Computed values

- Zn2CuAg (space group Imma): SevenNet-0 (machine-learned potential) elastic Debye temperature θ$_D$ 171.9 K
- Ga$_5$As$_4$Sb (space group I$\bar{4}$, no. 82): PBEsol polycrystalline shear modulus in the Voigt-Reuss-Hill approximation 40.25 GPa, VRH Young's modulus 100.1 GPa, C$_{11}$ 110.9 GPa, C$_{12}$ 37.95 GPa, C$_{13}$ 46.36 GPa
- PtRu$_4$ (space group P6$_3$/mmc, no. 194), Pd$_\text{Pt}$, 25% Pd substitution: PBEsol density of states within about 0.4 eV of the Fermi energy 0.936 states/eV per atom
- Ti2NiP (space group P21/m): MACE-MPA-0 (machine-learned potential) min. optical phonon freq. at Γ (imag. as negative) 110.2 1/cm
- Rh$_2$YCa (space group P4/mmm, no. 123), (1 1 0) slab, slab thickness = 7.1 Å: PBEsol electron work function 3.67 eV
- InNi$_2$Zr$_2$ (space group Cmmm, no. 65): r2SCAN density of states within about 0.2 eV of the Fermi energy 0.634 states/eV per atom
- FeNi$_3$ (space group P4/nmm, no. 129), (1 0 0) slab, slab thickness = 4.9 Å: PBEsol E$_{surf}$ 2.81 J m-2
- VTaHfC$_2$ (space group R3m, no. 160), B$_\text{C}$ (next to 3 Ta and 3 V), on 1 of 14 sublattice sites: r2SCAN substitutional energy 0.57 eV
- Fe4Pt2Pd3 (space group C2/m), (100) surface, 8.0 Å film: PBEsol+SOC electron work function 4.62 eV
- SnFeCu$_2$S$_4$ (space group I$\bar{4}$2m, no. 121): PBEsol+SOC (remark: not the ground state) density of states within about 0.2 eV of the Fermi energy 0.408 states/eV per atom, largest atomic spin magnetic moment 2.953 μB, magnitude of the largest atomic orbital magnetic moment 0.049 μB
- TaHfSe$_2$Te$_2$ (space group P$\bar{1}$, no. 2), neutral Se$_\text{Te}$ (next to 1 Hf and 2 Ta), 24-atom host supercell, chemical potentials taken from the elemental phases: rVV10 (remark: doubtful: it relaxed to a cell whose proportions differ from the given one's by over 8%) formation enthalpy -0.71 eV
- orthorhombic LaYO3 (space group Pnma), (001) surface, 11.7 Å film: WC calculated bandgap 3.29 eV
- CuBC4N4 (space group P-43m), In substituting for Cu, 1 in 4: HSE06 calculated largest energy gap near the Fermi level 3.458 eV, calculated HOMO-LUMO energy gap ΔE$_{HL}$ 0.157 eV, cell spin magnetic moment 2 μB
- In$_2$Al$_2$AsSb$_3$ (space group C2, no. 5): PBEsol hole eff. mass (directional harmonic avg.) 0.079 m₀, polycrystalline shear modulus in the Voigt-Reuss-Hill approximation 26.29 GPa, VRH Young's modulus 67.41 GPa, maximum zone-centre phonon frequency ω$_{max}$ of the modelled cell 327.3 1/cm, energy of mixing ΔE$_{mix}$ (reference states: In$_4$AsSb$_3$ and Al$_4$AsSb$_3$, both in space group I$\bar{4}$2m) 0.231 meV/atom, isotropic Poisson ratio (VRH) 0.282
- Hf2NiC (space group Cmcm), (110) surface, 16.4 Å film: HSE06 density of states within about 0.2 eV of the Fermi energy 0.371 states/eV per atom
- VMo$_3$Se$_7$Te (space group Cm, no. 8): r2SCAN+SOC density of states within about 0.4 eV of the Fermi energy 0.404 states/eV per atom
- ZnAgSr$_2$ (space group P4/mmm, no. 123), (1 1 0) slab, slab thickness = 10.9 Å: r2SCAN+SOC electron work function 2.71 eV
- MgScNi (space group P-62m): optPBE-vdW compression modulus 78 GPa
- PtY$_2$Si$_3$ (space group P6/mmm, no. 191), Cu$_\text{Pt}$, on 1 of 4 sublattice sites: r2SCAN density of states within about 0.4 eV of the Fermi energy 0.315 states/eV per atom
- D022 Al$_3$Ta, Re$_\text{Al}$ (site 1 of 2), on 1 of 27 sublattice sites: PBEsol density of states within about 0.4 eV of the Fermi energy 0.317 states/eV per atom
- Ge$_2$Si$_3$C$_5$ (space group Imm2, no. 44), 2D form, number of layers: 2: rVV10 (remark: doubtful) cleaving energy 0.48 J m-2
- ReCsF$_6$ (space group R$\bar{3}$, no. 148), Cl$_\text{F}$, on 1 of 18 sublattice sites: r2SCAN cell spin magnetic moment 6 μB, largest atomic spin magnetic moment 1.654 μB
- Ir$_2$BaAs$_2$ (space group I4/mmm, no. 139), (1 0 0) slab, slab thickness = 4.0 Å: MS-PBEl electron work function 4.30 eV
- Pt$_4$ZrS$_5$Se$_5$ (space group Cm, no. 8), 2D form, number of layers: 2: HSE06+D3(BJ) (remark: doubtful) electron affinity (EA) 4.77 eV
- InAu$_4$Sc$_5$ (space group P4/mmm, no. 123): PBEsol min. optical phonon freq. at Γ (imag. as negative) 40.37 1/cm
- GeSb2Te4 (space group R3m), Pd substituting for Ge, 1 in 7: PBEsol (remark: doubtful: it includes the strain energy of another functional's geometry) substitutional energy 0.40 eV
- Mn2CoNi3Au2N (space group Fmm2): r2SCAN density of states within about 0.4 eV of the Fermi energy 0.577 states/eV per atom, spin polarisation in the vicinity of the Fermi level -27.64 %, largest atomic spin magnetic moment 3.544 μB
- CoMoNb$_2$ (space group Fm$\bar{3}$m, no. 225), (1 1 0) slab, slab thickness = 6.6 Å: r2SCAN net spin moment 0.30 μ_B/atom
- AlIn$_2$ScN$_4$ (space group R$\bar{3}$m, no. 166), neutral In$_\text{Sc}$, 32-atom simulation cell: PBEsol average outward relaxation of the first-neighbor shell around the defect 0.047 Å, greatest distance moved by any host atom 0.053 Å
- CoMgGe (space group P4/nmm, no. 129), (1 0 0) slab, slab thickness = 13.4 Å: r2SCAN+rVV10 electron work function 4.37 eV
- RuTaP (space group Pnma, no. 62), neutral Ru$_\text{Ta}$, 24-atom simulation cell: r2SCAN+SOC density of states within about 0.4 eV of the Fermi energy 0.357 states/eV per atom
- PdRb$_2$SSe (space group Imm2, no. 44): PBEsol min. optical phonon freq. at Γ (imag. as negative) 55.55 1/cm